perovskite SrTiO3 with 1 N and 1 F both substituting for O per 4 formula units, most stable configuration found, stress-free, Pm symmetry, pseudocubic setting (a ≤ b ≤ c) | LDA (remark: the same calculation in r2SCAN+rVV10 missed its lab check; functionals give different space groups; the cell is polar, so this may be a frozen ferroelectric's response; omits the quantum motion that keeps real SrTiO3 non-polar) | polar soft-mode frequency ωSM along a 135 cm^-1 | soft-mode frequency along the b axis 164 cm^-1 | frequency of the soft mode polarized along c 93 cm^-1 | relative weight of the soft mode in the phonon part of the permittivity (E ∥ a) 0.59 | soft-mode fraction of the ionic dielectric constant along b 0.80 | relative contribution of the soft mode to the lattice dielectric constant along c 0.17
SrTiO3 crystallized in a perovskite lattice, (111) film at +3% biaxial strain, space group Cc, pseudocubic axes a ≤ b ≤ c | LDA (remark: the same calculation in r2SCAN+rVV10 missed its lab check; the cell is polar, so this may be a frozen ferroelectric's response; r2SCAN+rVV10 missed a lab check of how strain shifts anatase's soft mode; omits the quantum motion that keeps real SrTiO3 non-polar) | polar soft-mode frequency ωSM along a 54 cm^-1 | soft-mode frequency along the b axis 50 cm^-1 | frequency of the soft mode polarized along c 50 cm^-1 | relative weight of the soft mode in the phonon part of the permittivity (E ∥ a) 0.26 | soft-mode fraction of the ionic dielectric constant along b 0.46 | relative contribution of the soft mode to the lattice dielectric constant along c 0.43